cyclo[C(CC)CHCHCHCH] adsorbed on Mo(110) by rev-vdW-DF2 (remark: this method missed its lab check) -> ΔE_form (ref. CH4(g) and H2(g)) 5.76 eV
hydroxylated monoclinic HfO2(-111) slab carrying 2.3 bridging and 2.3 terminal OH groups per square nanometer, band of the torsion of OH bonded to Hf (mixed with the bend of OH bonded to Hf; the higher in wavenumber of 2 such; one mode per cell) at the reacting site after the step O-H* + HfI4 → O-HfI3* + HI, computational cell 1.3 nm² in area by r2SCAN+rVV10 (remark: the product may have lower forms) -> contribution of the assigned motion to the band 63 %
bare (0001) face of ruthenium, MoCl5 adsorbed on a full inhibitor layer of bis(dimethylamino)dimethylsilane (bound by SiMe2(NMe2)2 → SiC6H17N2* + ½ H2; 1.9 per nm²), 1.57 nm² of surface per supercell by transition-state theory on optB88-vdW//r2SCAN+rVV10 (remark: not checked against measurements; the adsorbed precursor is ionized, so this holds only at about one per cell; with estimated vibrations) -> Arrhenius activation energy Ea,des for desorption of the intact molecule, T = 400 °C 1.92 eV, decadic logarithm of the molecular desorption rate constant in s⁻¹ at 250 °C -1.7, decadic logarithm of the molecular desorption rate constant in s⁻¹ at 400 °C 2.5, decadic logarithm of the molecular desorption rate constant in s⁻¹ at 550 °C 5.1
the gas-phase dissociation CF2=CFCH=CH2⁺ → CH2CHCFCF⁺ (rearranged) + F, parent molecule: 1,1,2-trifluoro-1,3-butadiene by ωB97M-V//ωB97X-D3(BJ) (remark: not checked against measurements) -> 0 K dissociation energy 3.60 eV
amorphous phase of In-Ga-Zn-O with 1:2:1 cation stoichiometry, In atom (bonded to 6 O at 2.14 to 2.36 Å), quenched, defect-free, sample ID 2 by LAK on r2SCAN geometries (remark: such values missed their lab check, which had only other elements; a learned potential made the glass) -> QCC C_Q for In-115 246 MHz
OH-terminated α-Al2O3(0001) with 15.3 bridging OH nm⁻², band of the bend of CH bonded to two C and Hf (the 5th highest in wavenumber of 8 such; 2 modes per cell) at the reacting site after the step O-H* + Hf(MeCp)2Me(OMe) → O-Hf(MeCp)2(OMe)* + CH4, computational cell 1.4 nm² in area by r2SCAN+rVV10 (remark: such values missed their lab check in r2SCAN+rVV10; the product may have lower forms) -> intensity-weighted centroid of the harmonic frequencies 950 1/cm, ω_harm (D in place of H) 765 1/cm
NbN [P-6m2], Cu migration by the vacancy mechanism, on N's site, paired with a vacancy of N by r2SCAN -> q_Bader(Cu) at the transition state -0.92 e, magnetic moment of Cu at the transition state 0.08 μB, relaxation volume at the saddle point 12.1 Å^3, minimum Cu-Nb distance at the transition state 2.30 angstrom, minimum Cu-N distance at the transition state 2.93 angstrom
hydroxylated wz-ZnO(0001) with 5.6 bridging OH per nm², reaction O-H* + Sn(iPr)(NMe2)3 → O-Sn(iPr)(NMe2)2* + HNMe2 (first ligand exchange), slab model with a 1.08 nm² lateral cell by RPBE//r2SCAN+rVV10 (remark: r2SCAN+rVV10 missed its lab check on barriers; the polar slab has an unscreened field) -> ΔE‡ (from the adsorbed state) -0.03 eV, transition state energy with respect to the isolated reactants 0.62 eV, ΔE‡_rev (adsorbed products) 0.46 eV, overall energy barrier including desorption (largest rise from any state to a later one) 0.65 eV
bare W(110), reaction Hf(NEtMe)4 → Hf(NEtMe)3* + NEtMe* (Hf(NEtMe)4 = tetrakis(ethylmethylamido)hafnium) at a full inhibitor layer of acetic acid (bound by AcOH → C2H3O2* + ½ H2; 7.4 per nm²), less one molecule per cell,, 1.48 nm² cell by r2SCAN+rVV10 (remark: not checked against measurements; from a constrained structure, not a true saddle; the inhibitors move aside, over an unknown barrier) -> TS energy relative to separated reactants 4.20 eV, barrier height measured from the adsorbed state 4.80 eV, change in transition-state energy due to the inhibitor (inhibited − uninhibited, most favorable site on each) 7.47 eV
C at the Σ19(331)[1-10] STGB in fcc Cu, most energetically favourable site, 1 impurity atom per 1.11 nm² by r2SCAN -> nearest Cu neighbor distance of the C solute 2.03 angstrom, Bader charge of the carbon solute -1.03 e, Voronoi volume of the C solute 8.0 Å^3
SiGe:Bi (F-43m, N_Bi = 8.7×10²⁰ cm⁻³, 3.7% of Ge sites), ordered alloy, neutral dopants in a periodic supercell, undoped r2SCAN lattice parameters, without SOC by TASK on r2SCAN geometries (remark: not checked against measurements) -> Fermi energy measured from the bottom of the conduction band in the dopant-free host with as many added electrons and a uniform neutralizing background 0.263 eV
TiSi2 [Fddd], C54 structure, axes b < a < c, in shear on (001) along [100], other stresses relaxed by r2SCAN -> shear component of the Cauchy stress at an imposed shear strain of 21% 15.6 GPa, shear component of the Cauchy stress at an imposed shear strain of 24.5% 16.3 GPa, shear component of the Cauchy stress at an imposed shear strain of 26.2% 15.9 GPa, shear component of the Cauchy stress at an imposed shear strain of 28% 15.1 GPa
cubic Nb [Im-3m], migration of the Cu interstitial by r2SCAN (remark: this method missed its lab check) -> maximum saddle-point energy along the path, referenced to the guest atom on a substitutional site 2.36 eV
dissociation of adsorbed CH4 into adsorbed CH3 and adsorbed H on the Ru/Si-terminated (110) surface of CsCl-type RuSi by rev-vdW-DF2 (remark: not checked against measurements) -> reaction energy E_rxn, non-interacting separate adsorbates 0.52 eV
protonolysis channel of the gas-phase TiI4 + CH3CH(CH3)OH reaction leading to Ti(CH3CH(CH3)O)I3 + HI by transition-state theory with Eckart tunneling on ωB97M-V//ωB97X-D3(BJ) (remark: this method missed its lab check on rates) -> log10 of the high-pressure-limit rate constant (cm³ molecule⁻¹ s⁻¹) at 100 °C -16.5, log10 of the high-pressure-limit rate constant (cm³ molecule⁻¹ s⁻¹) at 200 °C -16.2, log10 of the high-pressure-limit rate constant (cm³ molecule⁻¹ s⁻¹) at 300 °C -15.9, log10 of the high-pressure-limit rate constant (cm³ molecule⁻¹ s⁻¹) at 400 °C -15.7
low-density amorphous InGaZnO4 (4.75 g/cm³), Zn atom (bonded to 4 O; 3.49 Å from the defect) at an O vacancy (charge 0; the missing O was bonded to 2 In, 1 Ga and 1 Zn; nearest metals Zn at 1.8 Å, Ga at 1.9 Å, In at 2.6 Å, In at 2.6 Å and Ga at 3.3 Å) by r2SCAN (remark: such values missed their lab check; a learned potential made the glass) -> ⁶⁷Zn quadrupole coupling constant (C_Q) 29.1 MHz, asymmetry parameter of the nuclear quadrupole interaction 0.35